{"formula": "C1 Ge3 Si2 Sn2", "sg": "Amm2", "xc": "PBEsol", "bulk modulus K [GPa]": 74}
{"formula": "Cu2P", "sg": "Fm-3m", "xc": "SG4", "bulk modulus K [GPa]": 141}
{"formula": "C1 N5 Nb6", "sg": "P6̄m2", "xc": "PBEsol", "bulk modulus K [GPa]": 328}
{"formula": "C2 N2 Ta1 Zr3", "sg": "R3̄m", "xc": "PET-OMat-S (machine-learned potential)", "bulk modulus K [GPa]": 248}
{"formula": "V4W", "sg": "I4/m", "xc": "PET-OMat-S (machine-learned potential)", "bulk modulus K [GPa]": 188}
{"formula": "Au2 Ba1 Ga2 Mg1", "sg": "P3̄m1", "xc": "PBEsol", "bulk modulus K [GPa]": 66}
{"formula": "Ir1 Ni2", "sg": "P6̄m2", "xc": "PET-OMat-S (machine-learned potential)", "bulk modulus K [GPa]": 234}
{"formula": "Al2 B2 P3 Sb1", "sg": "R3m", "xc": "PBEsol", "bulk modulus K [GPa]": 99}
{"formula": "ordered In₀.₂₅Ga₀.₂₅Al₀.₅P₀.₅Sb₀.₅", "sg": "P2", "xc": "PBEsol", "bulk modulus K [GPa]": 63}
{"formula": "ordered Ba₀.₅Sr₀.₅Rh₂GeAs", "sg": "Amm2", "xc": "PBEsol", "bulk modulus K [GPa]": 73}
{"formula": "At2 Cd1", "sg": "R3̄m", "xc": "PET-MAD-S 1.6+D3(BJ) (machine-learned potential)", "bulk modulus K [GPa]": 18}
{"formula": "Hf3 S5 Se1", "sg": "R3", "xc": "optB88-vdW", "bulk modulus K [GPa]": 41}